DFT results

one Re atom on free-standing monolayer 1H-NbS2 with one S vacancy in the upper face, where it lands from above by rev-vdW-DF2 (remark: the same calculation in r2SCAN+rVV10 missed its lab check) => z − z$_{mid}$, with z$_{mid}$ the mid-plane of the sheet 1.72 Å
h-BN [P63/mmc], O on N's site next to interstitial H, at the measured lattice, charge +1, spin 1/2, about Cs symmetry, nucleus: B with 3 N at 1.44 to 1.46 Å, 2.98 Å from the atom with the most spin, mean of 2 alike by DFT-HSE06 (remark: in a test radical the isotropic part was over 25% off the all-electron value) => ¹¹B Fermi contact term A$_{iso}$ -4.75 MHz, dipolar hyperfine coupling T of ¹¹B (A∥ = a$_{iso}$ + 2T) 0.89 MHz
nitrogen vacancy with an added fluorine atom near the interface of Al$_2$SiO$_5$ deposited on GaN(0001), 1.5 Å deep in GaN, interface 1, Ga-face (0001) GaN/Al$_2$SiO$_5$ by DFT-HSE06 (remark: one site in one model) => total spin magnetisation in charge state +2 0.00 μ_B, length of the shortest bond formed by the F atom, with Ga, charge state +2 2.036 Å, IAO charge of the F atom, charge state +2 -0.45 e
pristine Cu(111), surface Cu atom (bonded to 9 Cu, and to Mo of the adsorbate; 0.1 Å below the adsorbate-free surface's top heavy atom; Cu-Cu 2.42 to 2.58 Å, Cu-adsorbate Mo 2.39 Å) beside the adsorbed product of the step MoO2Cl2 → MoOCl2* + O*, adsorption density 1.14 nm⁻² by PBEsol ΔSCF on r²SCAN+rVV10 geometries (remark: its lab check passed, but had no case like this; not fully relaxed in its magnetic state; the product may have lower forms) => E$_B$(Cu 2p3/2) (E$_F$ = 0, calibrated to one experimental line) 933.00 eV, Cu 2p3/2 core-level shift with respect to the substrate line 0.19 eV